First-principles data

compound	space group	system	expt.	theory	result
GeSi5C6	P3m1	-1.5% (0001) biaxial strain	-	PBE	length of lattice vector a 3.075 Å; lattice parameter c 15.37 Å; crystal density 3.761 g/cm³; average distance from each atom to its closest neighbor 1.887 Å; minimum distance from C to its nearest neighbors 1.879 Å; maximum distance from C to its first-shell neighbors 1.999 Å
CoPtPd2Si4	Pm	+1.5% uniaxial strain parallel to [001]	-	PBE	length of lattice vector a 5.508 Å; length of lattice vector b 3.416 Å; lattice parameter c 6.098 Å; crystal density 8.383 g/cm³; average distance from each atom to its closest neighbor 2.382 Å; minimum distance from Pd to its nearest neighbors 2.420 Å
SmNi9In2	P4/mbm	-	a = 8.236, c = 4.83 Å (YNi9In2 type)	PBE	length of lattice vector a 8.245 Å; lattice parameter c 4.855 Å
TaNbO5	Pmm2	-	-	r²SCAN	length of lattice vector a 3.833 Å; length of lattice vector b 12.98 Å; lattice parameter c 3.920 Å; crystal density 6.025 g/cm³; average distance from each atom to its closest neighbor 1.879 Å; minimum distance from Ta to its nearest neighbors 1.848 Å